DFT results

crystal, case, method, remark, highest-frequency Γ mode without LO–TO splitting [cm^-1]
gold(I) bromide (AuBr), "two-dimensional structure, biaxially strained in plane by -1%", SevenNet-l3i5 (machine-learned potential), doubtful: it relaxed to a cell whose proportions differ from the given one's by over 8%; without LO-TO splitting, 220